Simulation summary

We ran r2SCAN on Nb7B6C3 (Cmmm) (geometry optimized at the r²SCAN level, axis convention a < c < b) and found that its ballistic conductance per unit area across the (111) plane is 0.342 ×10¹⁵ S/m².

When Pd2B (Pnnm) is calculated with r2SCAN + SOC (remark: not checked against measurements), the ballistic conductance per unit area across the (111) plane is 0.555 ×10¹⁵ S/m² and the orientation-averaged ballistic conductance per unit area is 0.624 ×10¹⁵ S/m².